crystal & space group & case & theory & remark & result \\
\hline
Ge₃K₂Sr₁₄Te₉ & P1 & (010) surface plane & r²SCAN+rVV10 & may be polar & surface energy 0.61 J/m² \\
Mo₂O₈Pb & I-4 & - & r²SCAN+U & - & ρ 6.17 g/cm^3; energy relative to competing phases 164 meV per atom \\
Pd5Tl3 & P-3m1 & (10-10) surface & DFT-r2SCAN & - & surface energy 0.81 J/m² \\
NaLiZr4N6 & P3112 & - & DFT-r2SCAN & - & ρ 5.49 g/cm^3; energy relative to competing phases 46 meV per atom; cohesive energy of the solid 6.11 eV/atom \\